1. amorphous Zr2Al2O7, reaction Zr-O + H2 → Zr-H + H-O of one molecule with one Zr-O bond, at one 2.21 Å bond picked as typical, with the attacked Zr bonded to 7 O, and the leaving O to 2 Al and 1 Zr at angles of 97° and 139° to the bond, in the product: r2SCAN+rVV10 (remark: a learned potential made the glass; other bonds change too; the attacked bond doesn't fully break) QTAIM charge of the attacked Zr center 2.60 e, Bader charge of the leaving oxygen -1.48 e, net atomic charge of the molecule's attacking H from Bader analysis -0.59 e, partial charge (Bader) on the transferred H 0.62 e